Calculated properties

## intermetallic Hf5MoRu4(101) surface (P4/mmm), 9.5 Å thick film
HSE06 results
density of states within about 0.2 eV of the Fermi energy: 0.372 states/eV per atom

## intermetallic Rh5NiAl4(110) surface (P4/mmm), 8.4 Å thick film
r²SCAN results
density of states within about 0.2 eV of the Fermi energy: 0.502 states/eV per atom
spin polarisation of the electronic states near the Fermi level: -14.39 %
largest local spin magnetic moment μ_spin: 1.127 Bohr magnetons

## intermetallic Mg3RhCu2 (P-3m1)
r²SCAN results
density of states within about 0.2 eV of the Fermi energy: 0.373 states/eV per atom

## intermetallic W2RuNi, thin (100)-oriented layer, thickness ≈ 8 Å, indexed as {110} in the underlying tetragonal cell
r²SCAN results
density of states within about 0.2 eV of the Fermi energy: 0.776 states/eV per atom

## thallium copper fluoride TlCuF3 (I4/mcm), (100)-oriented surface, 8.9 Å thick film
HSE12s results
density of states within about 0.2 eV of the Fermi energy: 0.189 states/eV per atom

## intermetallic Y3Cu(110) surface (P4/mmm), 12.2 Å thick film
SOGGA results
density of states within about 0.2 eV of the Fermi energy: 1.597 states/eV per atom

## intermetallic HfPdZn4(101) surface (P4/mmm), 11.5 Å thick film
MS-PBEl results
density of states within about 0.2 eV of the Fermi energy: 0.515 states/eV per atom

## cobalt silicide Co5Si (P4/mmm)
rVV10 results
density of states within about 0.2 eV of the Fermi energy: 1.032 states/eV per atom
spin polarisation of the electronic states near the Fermi level: -61.86 %
largest local spin magnetic moment μ_spin: 1.680 Bohr magnetons

## zirconium copper arsenide Zr6CuAs2 (P-62m), (10-10)-oriented surface, 12.8 Å thick film
GGA-PBEsol results
density of states within about 0.2 eV of the Fermi energy: 1.036 states/eV per atom

## intermetallic Sc4FeCo3(100) surface (I4/mmm), 6.5 Å thick film
GGA-PBEsol results
density of states within about 0.2 eV of the Fermi energy: 1.182 states/eV per atom
largest local spin magnetic moment μ_spin: 2.012 Bohr magnetons

## sodium iridium oxide Na2IrO4 (C2/m)
GGA-PBEsol results
density of states within about 0.2 eV of the Fermi energy: 0.577 states/eV per atom
spin polarisation of the electronic states near the Fermi level: 73.89 %
largest local spin magnetic moment μ_spin: 0.474 Bohr magnetons

## La3 N3 Pd2 Si2 (I4/mmm)
GGA-PBEsol results
density of states within about 0.2 eV of the Fermi energy: 0.377 states/eV per atom
VRH shear modulus G: 62.54 GPa
Young's modulus (Voigt–Reuss–Hill average): 163.8 GPa
C11: 180.0 GPa
C12: 114.8 GPa
C13: 104.4 GPa

## intermetallic MnPd4Al5(101) surface (P4/mmm), 11.8 Å thick film
GGA-PBEsol results
density of states within about 0.2 eV of the Fermi energy: 0.456 states/eV per atom
spin polarisation of the electronic states near the Fermi level: -19.83 %
largest local spin magnetic moment μ_spin: 2.801 Bohr magnetons

## intermetallic Mg2IrZn2(001) surface (C2/c), 13.2 Å thick film
r²SCAN results
density of states within about 0.2 eV of the Fermi energy: 0.233 states/eV per atom

## intermetallic Y6Rh5Ga(001) surface (Immm), 7.2 Å thick film
HISS results
density of states within about 0.2 eV of the Fermi energy: 0.559 states/eV per atom

## Pd7Cu4Ga (P-3m1), (10-10) surface, 11.0 Å film
r²SCAN results
density of states within about 0.2 eV of the Fermi energy: 0.453 states/eV per atom

## intermetallic Mo4Cr5(110) surface (I4/mmm), 18.9 Å thick film
HSEsol results
density of states within about 0.2 eV of the Fermi energy: 0.525 states/eV per atom

## VWAl (P3m1), (11-20) surface, 6.5 Å film
vdW-DF-C09 results
density of states within about 0.2 eV of the Fermi energy: 0.981 states/eV per atom

## ThCuAsO (P4/nmm), (100) surface, 5.9 Å film
r²SCAN results
density of states within about 0.2 eV of the Fermi energy: 0.253 states/eV per atom

## intermetallic Nb4W5(100) surface (I4/mmm), 19.2 Å thick film
r²SCAN results
density of states within about 0.2 eV of the Fermi energy: 0.672 states/eV per atom

## Sc2Pd3Sn2 (R3m), (11-20) surface, 4.5 Å film
r²SCAN results
density of states within about 0.2 eV of the Fermi energy: 0.549 states/eV per atom

## barium yttrium platinum phosphide BaYPt2P2 (P-3m1), (11-20)-oriented surface, 6.2 Å thick film
GGA-PBEsol results
density of states within about 0.2 eV of the Fermi energy: 0.793 states/eV per atom

## intermetallic TiCoNi2Al2 (Cmmm)
vdW-DF2 results
density of states within about 0.2 eV of the Fermi energy: 0.546 states/eV per atom

## strontium rhodium antimonide Sr6RhSb2, thin (10-10)-oriented layer, roughly 8 angstroms thick, using the ordered phase's crystallographic axes, outermost strontium atoms replaced by barium
PBEsol+D3(BJ)-ATM results
density of states within about 0.2 eV of the Fermi energy: 0.609 states/eV per atom